Calculated properties

At the RPBE level, the (20-1) facet of monoclinic Zr₄HfN [#15] (slab: large) shows a CO adsorption energy (RPBE) of -2.836 eV. At the DFT (r2SCAN) level, the (111) facet of tetragonal NbTa₄Ge₃ [#140] shows a WF of 4.3 eV. At the r2SCAN+rVV10 level, tetragonal BiPb₂La₄ [#122] shows a formation energy per atom of -0.9 eV atom⁻¹. According to hybrid DFT (HSE06), tetragonal AgPrOSe [#129] has a volume per atom of 20 Å3/atom. At the hybrid DFT (HSE06) level, trigonal SnLiSbSe₃ [#156] shows a calculated Eg^dir of 0.37 eV and a calculated band gap with SOC of 0.27 eV. At the r2SCAN+rVV10 level, monoclinic In₇SbSe₂₀ [#8] shows a volume per atom of 28 Å3/atom. According to r2SCAN+rVV10, orthorhombic TiLaSb₃ [#57] has an elongation of the Wulff shape of 1, a flatness of the crystal's equilibrium form of 1.27, a percentage of total facet area from the dominant form in the equilibrium morphology of 20 %, a surface energy weighted by Wulff facet area fractions of 1.017 J/m², an energy of formation for a particle 5 nanometres in size of -0.673 eV atom⁻¹ and an ECS sphericity of 0.95. At the revTPSS level, NaCl-type erbium bismuthide (remark: 4f moments left out) shows a magnetic moment of 0.0 μ_B/atom. At the DFT (r2SCAN) level, the (010) facet of monoclinic ZrPbO₄ [#13] shows a semilocal ionization energy of 7.24 eV and an electron affinity at the semilocal level of 4.94 eV. According to r2SCAN+rVV10, triclinic Nb₅Ta₄Ti₂ [#2] has a K0 of 175 GPa. At the the study of doping limits (r2SCAN, against HSE06's band edges) level, wolframite-type zinc tungstate shows an E_CBM − E_pin for n-type doping of 0.01 eV and a VBM-referenced Fermi energy at the hole-doping limit of 1.57 eV. At the DFT (r2SCAN) level, the (114) facet of orthorhombic Pd₄La₃P₄ [#71] shows a WF of 3.4 eV. At the DFT (r2SCAN) level, triclinic VTi₁₅Bi₁₆O₅₆ [#2] (remark: the magnetic order is undecided) shows a magnetic moment of 0.0 μ_B/atom. According to B3LYP, rhombohedral RhAl₇Cu₈O₁₆ [#166] has a magnetic moment of 0.0 μ_B/atom. According to DFT (r2SCAN), the (100) surface of Hf4BN3 [Pm-3m] has a CO adsorption energy using the regularized-restored SCAN (r²SCAN) functional of -1.247 eV. According to DFT (r2SCAN), the (21-30) facet of hexagonal MoWC₂ [#187] has a surface energy γ of 3.9 J/m².